First-principles data

When the (100) surface of ZrMo4 (space group I4/m) (3.6 Å film) is calculated with HSE06 (remark: doubtful: it includes the strain energy of another functional's geometry), the surface energy σ is 2.82 J m⁻².